Computed values

LiScPdSn [F-43m], neutral vacancy on the Sc sublattice (V_{Sc}), relative to the pure elements, supercell of 32 atoms / r²SCAN / formation enthalpy: 1.18 eV